Compound	Space group	System	Theory	Result	measured
Ca₆CuSn₂N	#225	temperature: 600, doping: 19	r2SCAN	n-type complexity factor Nv*K* at 600 K and n = 10¹⁹ cm⁻³ 3.3; ratio of the maximum n-type power factor along the best axis to the worst-axis power factor at the same carrier concentration and 600 K 1.0; hole Fermi-surface complexity factor (carrier density 10¹⁹ cm⁻³, T = 600 K) 9.7; ratio of the maximum p-type power factor along the best axis to the worst-axis power factor at the same carrier concentration and 600 K 1.0	-
HgSe	#62	-	HSE06	computed VBM–CBM gap 1.70 eV	HgSe (F-43m): band gap 0.0 eV (zero-gap material)
Cu2HfTe3	C2/m	-	HSE06	computed smallest direct gap 0.72 eV	-
SrMg₃Zn₂	#191	-	r2SCAN	compression modulus 40 GPa	-
Ti₂NbPt₃Al₂Ge	#44	-	r2SCAN	V/N 18.0 A^3/atom	-
Li₄ThTe₄	#164	-	r2SCAN+D4	theoretical density 4.93 g/cm³; decomposition energy (negative if stable) 74 meV atom⁻¹	-
AlTaO₄	#13	-	HSE06	formation energy -3.03 eV/atom	-
PdAlGe	#38	-	r2SCAN	V/N 16.3 A^3/atom	-
NbNi₄P₁₆	#15	-	r2SCAN+rVV10	formation energy -0.38 eV/atom	-
FeAl(110) slab	#123	-	r2SCAN	workfunction 4.58 eV	-
Na₂O₂	#189	-	r2SCAN	net magnetization 0.00 μ_B/atom	-
Zr₃SiO₈(103) slab	#121	-	r2SCAN	surface energy σ 1.52 J/m²	-
WOI4	I4/m	(110) surface	r2SCAN	workfunction 5.68 eV	-
KNaNi₂O₄	#1	-	Slack's formula on r2SCAN+U's elastic constants	κ_lat at 300 K from Slack's equation 0.5 W m⁻¹ K⁻¹	-
Pb₃BiTe₂	#164	-	r2SCAN+rVV10	theoretical density 8.90 g/cm³; decomposition energy (negative if stable) 93 meV atom⁻¹; cohesive energy 3.04 eV/atom; density of states at the Fermi level 0.74 per eV per atom	-
Fe₃Co₂NiSi₂	#115	-	r2SCAN	compression modulus 205 GPa	-